Calculated properties

r²SCAN molecular dynamics predicts that the recoil ejection of O from the surface of clean rutile SnO2(110) surface (kick 25° from the outward normal at a random open azimuth to the O atom, which has 2 O-Sn bonds to the surface and is outermost, 1.29 nm² cell at 0 K) (remark: not checked against measurements) has an estimated final outward KE of ejected O following a recoil of 6.564 eV of 0.16 eV and an estimated final outward KE of ejected O following a recoil of 7.056 eV of 0.54 eV.

r²SCAN molecular dynamics gives the recoil ejection of O from the surface of initially bare cubic TaN(100), then modified (added O: 5.2 per nm²) (kick along the outward normal to the O atom, which has 2 O-Ta bonds to the surface and is outermost, 0.77 nm² cell at 0 K) (remark: not checked against measurements; r2SCAN probably overstates the slab's magnetism) an estimated final outward KE of ejected O following a recoil of 8.864 eV of 0.31 eV and an estimated final outward KE of ejected O following a recoil of 11.58 eV of 3.17 eV.

r²SCAN molecular dynamics predicts that the recoil ejection of O from the surface of hydroxylated anatase TiO2(001), with 4.7 terminal OH per nm² (kick along the outward normal to the O atom, which has 2 O-Ti bonds to the surface and lies 1.62 Å below the highest atom, 1.28 nm² cell at 0 K) (remark: not checked against measurements) has an estimated final outward KE of ejected O following a recoil of 10.4 eV of 0.35 eV and an estimated final outward KE of ejected O following a recoil of 12.66 eV of 2.94 eV.

r²SCAN molecular dynamics gives the recoil ejection of O from the surface of MgO(100) with each replaced O exchanged for 2 F, 11.4 per nm², starting from the bare surface (kick along the outward normal to the O atom, which has 4 O-Mg bonds to the surface and lies 2.09 Å below the highest atom, 1.41 nm² cell at 0 K) (remark: not checked against measurements) an estimated final outward KE of ejected O following a recoil of 13.98 eV of 0.23 eV.